Calculated properties

Calculations on CrCa<sub>15</sub>S<sub>16</sub> [I4/mmm] with r2SCAN yield a heat of formation of -2.3 eV/atom.
Measurements on TiB2 (P6/mmm) find a formation enthalpy of -70 kcal/mol (hexagonal). With r2SCAN+rVV10, we obtain for AlB2-type TiB2 [P6/mmm] a heat of formation of -1.1 eV/atom.
Calculations on Sr2AgO2Cl [R-3m] with r2SCAN+rVV10 yield a heat of formation of -2.3 eV/atom.
Calculations on Co<sub>2</sub>CaGe<sub>2</sub> [I4/mmm] with r2SCAN+rVV10 yield a heat of formation of -0.4 eV/atom.
Calculations on AuScSi [P-6m2] with r2SCAN yield a heat of formation of -0.8 eV/atom.
Calculations on Na7Lu8PtS16 [P1] with HSE06 yield a heat of formation of -1.9 eV/atom.
With r2SCAN, we obtain for CoMg<sub>26</sub>O<sub>27</sub> [Fm-3m] a heat of formation of -2.9 eV/atom.
With r2SCAN, we obtain for Zn<sub>3</sub>CdSe<sub>4</sub> [P-43m] a heat of formation of -0.8 eV/atom.
Calculations on AuLu<sub>8</sub>Na<sub>7</sub>S<sub>16</sub> [C2/m] (no spin) with HSE06 yield a heat of formation of -1.9 eV/atom.
With r2SCAN+rVV10, we obtain for ZnCu<sub>2</sub>Zr [Fm-3m] a heat of formation of -0.2 eV/atom.
Calculations on PbTi<sub>3</sub>B [Pm-3m] with r2SCAN+rVV10 yield a heat of formation of -0.4 eV/atom.
Calculations on CuMg26O27 [I4/mmm] with HSE06 yield a heat of formation of -2.7 eV/atom.
Calculations on Zn<sub>16</sub>S<sub>15</sub>Br [I-43m] with r2SCAN yield a heat of formation of -0.9 eV/atom.